Calculated properties

When Co2BeGa (space group Fm-3m, no. 225) (on the lattice of Co2MnGa) is calculated with PBE, the mean magnitude of the group velocity on the Fermi surface is 3.981 10⁵ m/s and the largest atomic spin magnetic moment is 0.000 μB.

We ran PBE+D3(BJ) on HfPI (space group P3m1) and found that its bulk modulus K is 33 GPa.

When Co4B3 (space group C2/c, no. 15) is calculated with PBEsol, the volume per atom is 8.1 Å³/atom.

We ran PBE+U on Ca2MgCr2O7 (space group Cmc2_1, no. 36) and found that its volume per atom is 11.2 Å³/atom.